Calculated properties

According to r2SCAN meta-GGA, SrAg2SiSeS3 (P1) has an electron effective mass along an axis tilted 2 degrees from [110] of 0.20 m_e, an electron effective mass along an axis tilted 5 degrees from [011] of 0.29 m_e and an electron effective mass along an axis tilted 6 degrees from [101] of 0.45 m_e.
According to r²SCAN+rVV10, C28H37N3O9 (P1) has an electron effective mass m_e* along the b direction of 3.1 m_e and an electron effective mass along the a axis of 34 m_e.
At the r²SCAN+U level, Cs4Ni3O6 (P-1) shows an electron effective mass along an axis tilted 13 degrees from [1−11] of 15 m_e and an electron effective mass along an axis tilted 20 degrees from [011] of 22 m_e.
According to r2SCAN meta-GGA, Na2Rh2GeSe6 (C2/m) has an electron effective mass m_e* along the b direction of 0.87 m_e, an electron effective mass along an axis tilted 13 degrees from [10−1] of 1.0 m_e and an electron effective mass along an axis tilted 6 degrees from [101] of 2.0 m_e.
At the r²SCAN+rVV10 level, K2CuAs (Cmcm) shows a m_e*[001] of 0.21 m_e, an electron effective mass along the a axis of 0.76 m_e and an electron effective mass m_e* along the b direction of 0.86 m_e.
According to r²SCAN+rVV10, ZrGeF6 (P2/c) has an effective mass of electrons at an angle of 11° to the crystallographic c axis of 2.9 m_e, a m_e* (11° from a*) of 12 m_e and an electron effective mass m_e* along the b direction of 48 m_e.
At the r2SCAN meta-GGA level, lithium superoxide (Pbca) shows an electron effective mass along the a axis of 1.6 m_e, a m_e*[001] of 28 m_e and an electron effective mass m_e* along the b direction of 36 m_e.
At the r2SCAN meta-GGA level, CePH (P6_3/mmc) shows an electron effective mass in the ab plane of 5.7 m_e and a m_e*[001] of 0.90 m_e.